First-principles data

At the HSE06@PBE level, the (11-20) facet of potassium bismuth disulfide (space group R-3m, no. 166) (6.2 Å thick film) shows an electron affinity of 3.24 eV. At the r²SCAN level, the (100) facet of ordered ZnS0.6Te0.4 (space group C2, no. 5) (13.4 Å thick film) (remark: doubtful: it includes the strain energy of another functional's geometry) shows a specific surface energy of 0.76 J m-2. According to GGA-PBEsol, hafnium monophosphide (space group Fm-3m, no. 225) has a DOS within ~0.2 eV of E_F of 0.411 states/eV per atom and a mean Fermi velocity ⟨v_F⟩ of 8.892 10⁵ m/s. According to PET-OMat-S (machine-learned potential), ordered Sn0.5Ge0.5Se (space group Cmc21, no. 36) has a mean atomic volume of 26.5 A^3/atom.